First-principles data

[DFT (PBEsol)] (110)-oriented CrRb3H6 surface (Fm-3m, no. 225), thickness t = 6.2 Å: specific surface energy = 0.29 J/m²
[DFT (PBEsol)] (10-10)-oriented IrSc6Sb2 surface (P-62m, no. 189), thickness t = 6.6 Å: specific surface energy = 1.18 J/m²
[DFT (PBEsol)] (100)-oriented CoWZrSi2 surface (I-4m2, no. 119), thickness t = 5.6 Å: specific surface energy = 2.26 J/m²
[BEEF-vdW] (11-20)-oriented AuBa2Si surface (R3m, no. 160), thickness t = 8.9 Å (remark: doubtful: it includes the strain energy of another functional's geometry): specific surface energy = 0.48 J/m²
[PET-OMat-S (machine-learned potential)] (100)-oriented MgCaSi2P4 surface (I-4, no. 82), thickness t = 15.8 Å: specific surface energy = 0.75 J/m²
[rigid-ion Morse (force field)] Li2O (lithia) (P42/mnm, no. 136), (100) surface plane, thickness t = 10.7 Å: specific surface energy = 0.75 J/m²
[PET-OMat-S (machine-learned potential)] LaAg2Zn (R-3m), (11-20) surface, 4.6 Å film: specific surface energy = 0.75 J/m²
[DFT (PBEsol)] (10-11)-oriented ilmenite-type magnesium metatitanate surface, thickness t = 8.3 Å: specific surface energy = 1.43 J/m²
[PBEsol+D3(BJ)] (101)-oriented α-copper(I) tetrabromoaluminate surface, thickness t = 10.0 Å (remark: doubtful: it includes the strain energy of another functional's geometry): specific surface energy = 0.21 J/m²
[DFT (r2SCAN)] NaLiBe2As2 (P-3m1), (11-20) surface, 7.6 Å film: specific surface energy = 0.67 J/m²
[PET-OMAD-S (machine-learned potential)] NbAlC (P4/nmm), (110) surface, 6.6 Å film: specific surface energy = 1.34 J/m²
[BEEF-vdW] (110)-oriented Ni2Co5Mn3 surface (P4/mmm, no. 123), thickness t = 3.4 Å (remark: not the ground state; doubtful: it includes the strain energy of another functional's geometry): specific surface energy = 2.00 J/m²